Task: estimate the r²SCAN-D4//ωB97X-D3(BJ) result for the dipolar dissociation (DD) channel e⁻ + Si(NCO)2 → [NCO]⁻ + [Si(NCO)]⁺ + e⁻ (gas phase) (remark: not checked against measurements).
Answer: thermochemical threshold at 0 K 8.36 eV

Q: What does r²SCAN-D4//ωB97X-D3(BJ) give for the gas-phase ion-pair formation e⁻ + PH2Me → PH2⁻ + CH3⁺ + e⁻ (remark: not checked against measurements)?
A: The thermochemical threshold at 0 K is 11.77 eV.

Task: estimate the r²SCAN-D4//ωB97X-D3(BJ) result for the AlClBr + Br⁺ + 2e⁻ channel in the electron ionization of gas-phase AlClBr2 (remark: not checked against measurements).
Answer: thermochemical threshold at 0 K 15.97 eV

Q: What does r²SCAN-D4//ωB97X-D3(BJ) give for the Mo(NH2) + Cl⁺ + 2e⁻ channel in the electron ionization of gas-phase MoCl(NH2) (remark: not checked against measurements; a structure keeps a stray imaginary mode)?
A: The thermochemical threshold at 0 K is 17.49 eV.

Q: What does ωB97M-V//ωB97X-D3(BJ) give for the gas-phase dissociative electron attachment e⁻ + GaMe2(CH2tBu) → GaMe2 + CH2tBu⁻ (remark: not checked against measurements)?
A: The thermochemical threshold at 0 K is 3.01 eV.

Q: What does CCSD(T)//ωB97X-D3(BJ) give for the gas-phase dissociative electron attachment e⁻ + MeOCH2CH2OMe → CH3OCH2CH2O + CH3⁻ (parent molecule: 1,2-dimethoxyethane) (remark: not checked against measurements)?
A: The thermochemical threshold at 0 K is 3.46 eV.

Task: estimate the r²SCAN-D4//ωB97X-D3(BJ) result for the gas-phase dissociative electron attachment e⁻ + CuCp(PH3) → Cu(PH3)⁻ (as loosely held pieces) + Cp (remark: not checked against measurements).
Answer: thermochemical threshold at 0 K 2.93 eV

Q: What does r²SCAN-D4//ωB97X-D3(BJ) give for the gas-phase ion-pair formation e⁻ + SiH(NMe2)2 → SiH(NMe2)⁺ + NMe2⁻ + e⁻ (remark: not checked against measurements)?
A: The thermochemical threshold at 0 K is 9.65 eV.

Task: estimate the PBE0-D3(BJ)//ωB97X-D3(BJ) result for loss of neutral NiPr2 on electron ionization of gas-phase Si(NiPr2) to leave Si⁺ and 2 free electrons (remark: not checked against measurements).
Answer: thermochemical threshold at 0 K 12.01 eV

Q: What does B2GP-PLYP-D3(BJ)//ωB97X-D3(BJ) give for the gas-phase dissociative electron attachment e⁻ + SnCl3(NHMe) → SnCl3 + NHMe⁻ (remark: not checked against measurements)?
A: The thermochemical threshold at 0 K is 2.38 eV.

Task: estimate the B2GP-PLYP-D3(BJ)//ωB97X-D3(BJ) result for the dipolar dissociation (DD) channel e⁻ + Si2H5(NiPr2) → [SiH3]⁻ + [SiH2(NiPr2)]⁺ + e⁻ (gas phase) (parent molecule: (diisopropylamino)disilane) (remark: not checked against measurements).
Answer: thermochemical threshold at 0 K 7.74 eV

Q: What does r²SCAN-D4//ωB97X-D3(BJ) give for the gas-phase dissociative electron attachment e⁻ + WCp(CO)(NO) → W(CO)(NO) + Cp⁻ (remark: not checked against measurements; the double hybrid and the other functionals disagree; a ground state's spin is unsure)?
A: The thermochemical threshold at 0 K is 3.16 eV.